DFT results

r2SCAN+rVV10 predicts that SiH2(NHtBu)2 adsorbed on hydroxylated β-Ga2O3(010), with 5.8 terminal OH and 5.8 bridging OH per nm² (associative (non-dissociative) adsorption at 0.49 nm⁻²) has an energy cost of deforming the surface to its adsorbed geometry of 0.11 eV, a deformation energy of the adsorbate of 0.17 eV, an interaction energy of the deformed adsorbate and surface of -1.45 eV and an E_ads,nl (nonlocal dispersion part of the adsorption energy) of -0.65 eV.

r2SCAN+rVV10 predicts that a surface Hf atom (bonded to 4 O, and to O of the adsorbate; 0.8 Å below the adsorbate-free surface's top heavy atom) beside intact adsorbed CO on bare monoclinic-phase HfO2 (001) substrate (θ = 0.95 nm⁻²) (remark: the surface is metastable, as it has a lower form; a bond of the surface opens) has a shortest Hf–O bond length of 1.91 Å, a largest bonded Hf–O distance of 2.18 Å and a d(Hf–O_ads) of 2.10 Å.

DFT-PBEsol predicts that the band of the Si-O stretch of OH bonded to Si (mixed with the bend of OH bonded to Si; the lower in wavenumber of 2 such; one mode per cell) at the reacting site after the step O-MoCl4* + BEt3 → O-MoEtCl3* + BEt2Cl (earlier: MoCl5 binds at O-H and loses Cl as HCl) on α-cristobalite SiO2(101) with 4.9 single silanols per nm² (1.6 nm² cell) (remark: not checked against measurements; the product may have lower forms) has an integrated IR absorption intensity per cell, polarised along the surface normal of 39 km/mol.

DFT (r2SCAN) predicts that an Ir dopant on a Ti site in Pb2ZrTiO6 (space group R3m) has a distance between Ir and its nearest neighbor O in the +5 charge state of 1.88 Å, a displacement of Ir from the lattice site in charge state +5 of 0.15 Å, a distance between Ir and its nearest neighbor O in the +3 charge state of 1.89 Å, a displacement of Ir from the lattice site in charge state +3 of 0.10 Å, a distance between Ir and its nearest neighbor O in the +2 charge state of 1.91 Å and a displacement of Ir from the lattice site in charge state +2 of 0.06 Å.

r2SCAN on HSE06 geometries gives the Ti–Al complex (Ti_Hf–Al_Zr) in HfZrO4 (space group Pc) (polar orthorhombic phase, Hf and Zr in alternate (001) planes, charge -2, spin 1/2, about C1 symmetry, nucleus: Ti with 6 O at 2.02 to 2.20 Å, part of the defect and with the most spin) (remark: not checked against measurements) a quadrupole coupling constant eQV_zz/h for titanium-47 of 44.9 MHz.

r2SCAN+rVV10 predicts that the etch step (*N)2Si(OH)2 + H2O(g) → (*N)Si(OH)3 + *NH (H2O breaking the Si-N back bond, with a neighbouring group of the surface as the proton's relay; once the site has reacted with 1 H2O; the site also has a dative bond to *NH2) on β-Si3N4(0001) (OH: 6.0 nm⁻², NH: 6.0 nm⁻²) (in-plane cell area of 1.50 nm²) (remark: includes the relief of any strain from the step before; other bonds change too; the surface is metastable, as it has a lower form) has an outward supercell dipole with surface-bound products minus that of the starting surface of 0.42 e Å.

harmonic transition-state theory on r2SCAN+rVV10//rev-vdW-DF2 predicts that SiH3Cl* dissociation to SiH3* + Cl* on the (111) face of Si-terminated CoSi2 carrying 1.8 PF3 per nm² (A = 1.12 nm²) (remark: the same calculation in rev-vdW-DF2 missed its lab check on clean surfaces' barriers) has a 200 °C forward rate constant, log10(k/s⁻¹) of 3.9, a 300 °C forward rate constant, log10(k/s⁻¹) of 5.3, a 400 °C forward rate constant, log10(k/s⁻¹) of 6.3, a log10 of the reverse reaction rate per site in s⁻¹ at unit coverages and 300 °C of -0.9 and a base-10 logarithm of the reaction probability per incident gas molecule at 300 °C, if not blocked by the layer of -6.9.

rev-vdW-DF2//r2SCAN+rVV10 predicts that the etch reaction ZnF2(s) + 2 Hdmae(g) → Zn(dmae)2(g) + 2 HF(g) (dmae = 2-dimethylaminoethoxide) of ZnF2 (bulk) (space group P42/mnm) (remark: only r2SCAN+rVV10 has a lab check's verdict) has a ΔE_rxn per atom removed (overall reaction) of 1.91 eV.

PBEsol on r2SCAN+rVV10 geometries gives a wurtzite-type Ga0.67Sc0.33N(0001) capacitor with Zr-terminated ZrN(111) electrodes at zero bias (t = 8 cation layers, cation-ordered alloy (minority species in zigzag chains), ZrN (B1) strained to lattice-match the film, monodomain state) (remark: the same calculation in r2SCAN+rVV10 missed its lab check; an interface reacted; carriers spilled into the film in r2SCAN+rVV10, so barriers and fields reflect a pinned band edge, not the interface; includes any change in the interface's bonding) a change in electron barrier height on polarisation reversal (pointing away from the electrode minus towards it) of -1.18 eV.

DFT (r2SCAN) predicts that a vacancy of O in theta-Al2O3 (space group C2/m) (on the O site with 3 Al neighbours at a mean 1.79 Å, net spin 1 μB at charge +1 and 0 μB at charge 0, in a metastable form at charge +1) (remark: one charge is never the lowest (negative U)) has a total mass-weighted distortion ΔQ (+1/0) of 2.04 amu^½ Å and a largest single-atom relaxation between charge states +1 and 0 of 0.21 Å.

hybrid DFT (HSE06) gives oxygen vacancy near the HfO2/Ge(001) interface (0.4 Å into the amorphous HfO2 from interface 1, the upper (001) face of germanium against HfO2) (remark: one site in one model; one charge is only metastable; a nearby site is lower; a lower state of another sort isn't counted; includes a wider rearrangement of the stack; a lower structure may be missing; a broken-symmetry spin state; this method missed its lab check) a Fermi energy relative to the Ge VBM at which charge states +2 and 0 are equally stable of -0.15 eV.

hybrid DFT (HSE06) predicts that In-vacancy defect near the interface between Al2O3 and In0.5Ga0.5As(110) (7.0 Å from interface 2 on the In0.5Ga0.5As side, lower In0.5Ga0.5As (110) abutting Al2O3, 4×As coordination) (remark: one site in one model; one charge is only metastable; the defect moves or rebonds away from this site; this method missed its lab check) has an E(+2/+1) − EV, with EV of In0.5Ga0.5As of -0.25 eV, a trap depth below the In0.5Ga0.5As conduction band edge, +2/+1 transition of 0.77 eV, an Et − Ev (+2/+1), a-Al2O3 of 3.10 eV, an energy from the +2/+1 transition level up to the amorphous Al2O3 CBM of 2.34 eV, an E(+1/0) − EV, with EV of In0.5Ga0.5As of 0.73 eV and a trap depth below the In0.5Ga0.5As conduction band edge, +1/0 transition of -0.21 eV.

DD-RSH-CAM predicts that Cd on Ga's site in zinc-blende GaSb (space group F-43m) has a distance between Cd and its nearest neighbor Sb in the 0 charge state of 2.72 Å and a displacement of Cd from the lattice site in charge state 0 of 0.00 Å.

RPBE//r2SCAN+rVV10 predicts that the etch step CCl4(g) → CCl3 (near the surface, with no covalent bond to it) + Cl (on 1 Sn), where the CCl3 is held as a cation (CCl4 breaking its C-Cl bond) on pristine (110) facet of rutile-phase SnO2 (in-plane cell area of 1.29 nm²) (remark: not checked against measurements; sensitive to the slab's thickness; the product is barely a minimum) has an E(product) − E(separated reactants) of 0.60 eV.

HSE06-D3(BJ)//r2SCAN+rVV10 gives the reaction N2H4(g) + Cl* → N2H3* + HCl(g) (exchange with a surface group; the molecule's H atom bonds to the surface group's Cl atom, and the rest of the molecule stays on the surface) at a surface Ga atom on H-passivated GaN(0001), except at the reaction site (three-quarters of the surface atoms H-terminated, an adjacent Ga among them, A = 1.05 nm² per cell) (remark: not checked against measurements) an adsorption energy of the reactant before it reacts (negative values mean binding) of -2.48 eV and an energy of reaction between isolated reactants and isolated products of -0.12 eV.

DFT (r2SCAN) predicts that a Fe dopant on an Al site in yttrium aluminum garnet (Y3Al5O12) (substitutional on Wyckoff letter d (multiplicity 24), surrounded by 4 oxygen atoms averaging 1.77 Å away) has a Bader charge of the Fe atom in charge state +3 of 1.88 e, a Bader charge of the Fe atom in charge state +2 of 1.86 e, a Bader charge of the Fe atom in charge state +1 of 1.81 e, a Bader charge of the Fe atom in charge state 0 of 1.73 e, a Bader charge of the Fe atom in charge state -1 of 1.35 e and a Bader charge of the Fe atom in charge state -2 of 1.02 e.

DD-r2SCAN predicts that the vacancy–P complex (V_Si–P_Si) in 4H-SiC (Si(h) and Si(k) sites, total magnetization 1 μ_B (q = -2) and 0 μ_B (q = -3)) has a trap level Et − Ev (3-/2-) of 2.92 eV and a trap depth Ec − Et (3-/2-) of 0.59 eV.

optB88-vdW//rev-vdW-DF2 predicts that the reaction Hf(CH3O)(MeCp)2(CH3)(g) + SiH2Cl2(g) → HfSi(s) + 2 cyclo[C(CH2)CHCHCHCH](g) + HCHO(g) + H2(g) + CH4(g) + 2 HCl(g) (remark: this method missed its lab check, putting depositions too far uphill) has a ΔE_elec of reaction of 6.78 eV, a Gibbs free energy of reaction at 200 °C and 1 bar partial pressure of each gas of 3.02 eV, a Gibbs free energy of reaction at 300 °C and 1 bar partial pressure of each gas of 2.34 eV and a Gibbs free energy of reaction at 400 °C and 1 bar partial pressure of each gas of 1.66 eV.

RPBE predicts that V_O near the interfaces of a HfO2/SiO2 bilayer on Si(110) (0.5 Å into the amorphous SiO2 from interface 1, the upper (110) face of Si against SiO2, total charge 0, reaction: Si-Si + H2O → Si-OH + H-Si) (remark: one path at one site in one model; not checked against measurements) has an energy of the final state relative to the initial state of -0.42 eV.

optB88-vdW//rev-vdW-DF2 gives the reaction Ni(iPr-dad)2* → Ni(CH3CH(CH3)NCHCHNC(CH3)CH3)(iPr-dad)* + H* on Ni/Si-terminated NiSi(111) precovered with 1.3 N(CH3)2 per nm² (1.54 nm² cell, iPr-dad: 1,4-diisopropyl-1,4-diazabutadiene) (remark: the same calculation in rev-vdW-DF2 missed its lab check on clean surfaces' barriers; any barrier to entering the layer is left out) an ETS relative to the gas-phase reactant of -1.05 eV.

optB88-vdW//rev-vdW-DF2 gives Al(CH3CH(CH2)CH3) adsorbed on Al/Ru-terminated RuAl(110) (remark: the same calculation in rev-vdW-DF2 missed its lab check) a formation energy (reference species: Al(s), CH4(g), H2(g)) of 0.72 eV.

rev-vdW-DF2//r2SCAN+rVV10 predicts that the etch step (*Si)SnF3 → *SiF + SnF2(g) (SnF2 leaving; once the site has reacted with 2 F2; Sn in place of the reacting Si atom) on Si(100)-2×1 with the dangling bond of every dimer atom saturated by one F (in-plane cell area of 1.18 nm²) (remark: r2SCAN+rVV10 missed its lab check on desorption; may include the relief of strain in an etched pit) has a reaction energy ΔE with the products at infinite separation of -0.13 eV and a desorption energy of the gas-phase product of 0.89 eV.

r2SCAN molecular dynamics gives the recoil ejection of O from the surface of initially bare cubic TaN(100), then modified (added O: 2.6 per nm²) (outermost O atom with 1 O-Ta bond to the surface, 9.244 eV recoil along the outward surface normal, 0.77 nm² cell, 0 K, single trajectory) a force pulling the O atom back toward the surface at 5.46 fs of 7.78 eV/Å, a force pulling the O atom back toward the surface at 12.84 fs of 3.69 eV/Å, a force pulling the O atom back toward the surface at 23.18 fs of 1.79 eV/Å, a force pulling the O atom back toward the surface at 34.46 fs of 0.87 eV/Å and a force pulling the O atom back toward the surface at 50.81 fs of 0.38 eV/Å.

optB86b-vdW gives the MoSSe/MoSSe bilayer (AbA BcB, bottom layer S-Mo-Se, top layer Se-Mo-S, both read upward) (layers pressed together at 1 GPa, registry given from bottom to top, anions as capital letters) (remark: not checked against measurements) a VBM relative to the vacuum level above of -6.006 eV and an E_CBM w.r.t. the vacuum above the top surface of -4.760 eV.

DD-r2SCAN gives a Ga antisite on the P site in GaP (M_tot = 1 μ_B at q = -1, M_tot = 0 μ_B at q = -2) (remark: such values missed their lab check) a relaxation energy in charge state -1, from the equilibrium geometry of charge state -2 of 0.25 eV, a Huang-Rhys parameter for charge state -1, from the relaxed geometry of charge state -2 of 12, an accepting-mode phonon energy ħΩ for charge state -1, along the -1/-2 configuration coordinate of 20 meV, a relaxation energy in charge state -2, from the equilibrium geometry of charge state -1 of 0.29 eV, a Huang-Rhys parameter for charge state -2, from the relaxed geometry of charge state -1 of 12 and an accepting-mode phonon energy ħΩ for charge state -2, along the -1/-2 configuration coordinate of 24 meV.

r2SCAN+rVV10//rev-vdW-DF2 predicts that the reaction Mo(PhEt)2* → Mo(PhEt)* + PhEt* on Mo(110) precovered with 9.1 O per nm² (1.75 nm² cell, PhEt: ethylbenzene) (remark: the same calculation in rev-vdW-DF2 missed its lab check on clean surfaces' barriers; includes a transfer of charge that depends on the cell, and is probably overstated; the path may rise further; only an estimate, as no saddle converged) has a reaction barrier measured from the adsorbed reactant of 0.83 eV.

rev-vdW-DF2 gives CH3OH(ads) → CH2OH(ads) + H(ads) on MeCp-covered Rh(111) (1.9 MeCp/nm²) (A = 1.57 nm²) a dTS(C-H), breaking bond of 1.51 Å, a ν_imag of the transition state (magnitude, slab frozen) of 888 cm^-1, a q_Bader(ads) at the TS of -0.05 e and a ZPE correction to Ea,fwd of -0.15 eV.

ωB97M-V//ωB97X-D3(BJ) predicts that the reactant complex of the gas-phase protolysis Al(CH3CH(CH3)O)(CH3)2 + N2H4 → Al(CH3CH(CH3)O)(NH2NH)(CH3) + CH4 (singlet state) (remark: not checked against measurements) has a ΔH_298 with respect to the isolated reactants of -108.2 kJ/mol.

LAK on r2SCAN+rVV10 geometries gives 2H-stacked WSe2 (P63/mmc) in which antimony substitutes for 2.08% of the selenium atoms (impurity density 6.7×10²⁰ cm⁻³) (neutral dopants periodically arranged in the layered bulk, cell fixed to the undoped r2SCAN+rVV10 one, spin-orbit interaction omitted) (remark: not checked against measurements) a number of free holes per dopant atom of 1.

HSE06 ΔSCF on r2SCAN+rVV10 geometries gives an S atom (bonded to H and C, and to Zn of the surface) of intact adsorbed EtSH on bare zinc-blende ZnS(110) (coverage 0.82 per nm²) (remark: not checked against measurements) a S 2p3/2 core-level shift (CLS) referenced to S bonded to H and C in gas-phase C2H5SH of -0.02 eV.

DD-PBE0 on HSE06 geometries gives Nb on Zr's site next to a vacancy of O in monoclinic ZrO2 (space group P21/c) (charge -1, spin 1, on the O site with 4 Zr at a mean 2.21 Å, about C1 symmetry, nucleus: Zr with 6 O at 2.08 to 2.20 Å, 3.31 Å from the atom with the most spin) (remark: hardly checked against measurements for such a metal; the isotropic part lacks core polarization) a ⁹¹Zr anisotropic hyperfine coupling constant b (A∥ = a + 2b) of 1.47 MHz.

r2SCAN+rVV10 gives Mn_1 on Au(111) (remark: this method missed its lab check on metal adatoms) an adsorption energy relative to the free atom (negative = bound) of -2.815 eV.